DFT results

CHGNet 0.3.0 (machine-learned potential) gives Zr2GeSiO8 (P2/m) (remark: doubtful: the cell and its end members may not have kept one structure) an excess enthalpy over a mechanical mixture of P2/m Ge3SiO8 and P2/m Zr3SiO8 of 18.86 meV atom⁻¹.